TiNb4TaC6 (P1), neutral Va_{C} center (next to 5 Nb and 1 Ta), 36 atoms per supercell, pure elements as reference | DFT-LDA (remark: doubtful: it includes the strain energy of another functional's geometry) | defect formation energy 0.29 eV